DFT results

* interstitial-type H defect near the boundary of non-crystalline HfO₂ on non-crystalline SiO₂, 2.1 Å into the amorphous SiO2 from interface 1, bonded to 1 O at charge +1, bonded to 1 Hf + 1 Si at charge -1: HSE06 hybrid DFT (remark: one site in one model; shallow levels aren't counted; its depth differs with its charge) lowest-formation-energy charge state with the Fermi level at the valence band edge of amorphous HfO₂ 1 e, equilibrium charge state at E_F = E_C in a-HfO₂ -1 e
* O vacancy in the vicinity of the a-Al₂O₃/a-HfO₂ interface, 0.1 Å into the amorphous Al2O3 from interface 1: HISS (remark: one site in one model; shallow levels aren't counted; probably a metastable form; a lower structure may be missing) lowest-formation-energy charge state with the Fermi level at the valence band edge of amorphous HfO₂ 2 e